Computed values

Compound, System, Functional, Remark, Result
a parallel bilayer of WS2 in AbA AbA stacking, "at +1% biaxial strain, sites lettered from the bottom, anions in capitals", rev-vdW-DF2, not checked against measurements; sensitive to the choice of valence shells, energy relative to AbA BcB stacking 70.81 meV per unit cell; interlayer spacing between the facing atomic planes 3.646 Å
bilayer of WSSe (Se-W-S from the bottom) on MoSSe (S-Mo-Se from the bottom) in AbA AbA stacking, "stacking written from the bottom layer up, anion sites capitalized, lattice mismatch fully accommodated by strain", HSE06-D3(BJ) on r²SCAN+rVV10 geometries, "not checked against measurements; sensitive to the layer spacing, which this method didn't relax", energy relative to AbA BcB stacking 123.27 meV per unit cell
parallel bilayer of H-MoTe2 midway between AbA BcB and AbA CaC stacking, "atomic planes listed from the bottom, A/B/C for anions and a/b/c for cations", RPA@PBEsol on r²SCAN+rVV10 geometries, "not checked against measurements; sensitive to the layer spacing, which this method didn't relax", energy relative to AbA BcB stacking 19.84 meV per unit cell
bilayer of MoSSe (S-Mo-Se from the bottom) on WSe2 in AbA AbA stacking, "stacking written from the bottom layer up, anion sites capitalized, lattice mismatch fully accommodated by strain", optB86b-vdW, not checked against measurements; sensitive to the choice of valence shells, energy relative to AbA BcB stacking 78.48 meV per unit cell; interlayer spacing between the facing atomic planes 3.702 Å
"2L MoSe2 (parallel, AbA/AbA)", "with +1% biaxial strain applied, stacking notation starts at the bottom, capitals mark anions", optB86b-vdW, not checked against measurements; sensitive to the choice of valence shells, energy relative to AbA BcB stacking 77.85 meV per unit cell; interlayer spacing between the facing atomic planes 3.794 Å
R-type WSe2 homobilayer midway between the AbA BcB and AbA CaC registries, "with +1% biaxial strain applied, stacking notation starts at the bottom, capitals mark anions", optB86b-vdW, not checked against measurements; sensitive to the choice of valence shells, energy relative to AbA BcB stacking 16.55 meV per unit cell; interlayer spacing between the facing atomic planes 3.301 Å
R-type MoS2 homobilayer midway between the AbA BcB and AbA CaC registries, "with +2% biaxial strain applied, stacking notation starts at the bottom, capitals mark anions", rev-vdW-DF2, not checked against measurements; sensitive to the choice of valence shells, energy relative to AbA BcB stacking 17.55 meV per unit cell; interlayer spacing between the facing atomic planes 3.109 Å
Janus WSSe (S-W-Se from bottom to top) on monolayer WSe2 with AbA CaC stacking, "stacking written from the bottom layer up, anion sites capitalized, lattice mismatch fully accommodated by strain", RPA@PBEsol on r²SCAN+rVV10 geometries, "not checked against measurements; sensitive to the layer spacing, which this method didn't relax", energy relative to AbA BcB stacking 7.33 meV per unit cell
Janus MoSSe (Se-Mo-S from bottom to top) on monolayer MoSe2 with AbA CaC stacking, "stacking written from the bottom layer up, anion sites capitalized, lattice mismatch fully accommodated by strain", r²SCAN+rVV10, not checked against measurements, energy relative to AbA BcB stacking -0.51 meV per unit cell; interlayer spacing between the facing atomic planes 3.282 Å; electrostatic potential step (vacuum above minus below) -688.2 mV; interlayer shear mode of rigid layers 17.0 cm-1; interlayer breathing mode of rigid layers 29.8 cm-1; electron transfer from the lower layer to the upper -1.28 ×10¹² cm⁻²